[r2SCAN] LiN₃Si₂ [Cmc2₁, orthorhombic]: formation energy = -1.3 eV/atom
[r2SCAN] SZnZr₃ [Cmcm, orthorhombic]: formation energy = -0.9 eV/atom
[r2SCAN+U+rVV10] Li3CrV2O6 [C2/m]: formation energy = -2.5 eV/atom
[r2SCANh] HgMg₂S₃ [Fdd2, orthorhombic]: formation energy = -1.2 eV/atom
[r2SCAN] BaTi₂O₅ (barium dititanate) [C2, monoclinic]: formation energy = -3.4 eV/atom
[r2SCAN+rVV10] I₃RuTh₃ [P2₁/m, monoclinic]: formation energy = -1.0 eV/atom
[r2SCAN] RuV₈ [I4/mmm, tetragonal]: formation energy = -0.2 eV/atom
[r2SCAN0] Y8NiAl7O24 [P-1]: formation energy = -3.6 eV/atom
[r2SCAN] Ga₂InPd₃ [P6/mmm, hexagonal]: formation energy = -0.6 eV/atom
[r2SCAN] O₄PbZr [P2/c, monoclinic]: formation energy = -2.3 eV/atom
[HSE06] CaGeO₅Sn [C2/c, monoclinic]: formation energy = -2.1 eV/atom
[r2SCAN] Cr₇N₁₆Os [Pm, monoclinic]: formation energy = -0.2 eV/atom
[r2SCAN+rVV10] double perovskite BiLuO₆Sr₂: formation energy = -2.7 eV/atom
[r2SCAN] AlGeTe₃ [P-31m, trigonal]: formation energy = -0.3 eV/atom
[r2SCAN] HoNiSi2 [Cmcm]: formation energy = -0.9 eV/atom
[r2SCAN] Bi2Ta3S6 [P63/mcm]: formation energy = -1.0 eV/atom
[r2SCAN] O₁₁Sb₂Ti₄ [C2/c, monoclinic]: formation energy = -2.7 eV/atom
[HSE06] orthorhombic calcium zirconium oxide: formation energy = -3.4 eV/atom; vs measured: formation enthalpy = -1766.9 kJ/mol (298 K)
[r2SCAN] LiZnPS₄ (lithium zinc thiophosphate) [I-4, tetragonal]: formation energy = -0.8 eV/atom
[r2SCAN0] Ba₁₁O₁₆ScSr₄ [I4/mmm, tetragonal]: formation energy = -2.8 eV/atom
[r2SCAN] Sc2Hf3N4 [Immm]: formation energy = -1.8 eV/atom
[r2SCAN] Ag₂CdSeSiTe₃ [P1, triclinic]: formation energy = -0.3 eV/atom
[r2SCAN] ordered Hf₁.₅Zr₂.₅N [Ibam, orthorhombic]: formation energy = -0.7 eV/atom
[r2SCAN+rVV10] CdRb₂Se₄Si [I-42m, tetragonal]: formation energy = -1.0 eV/atom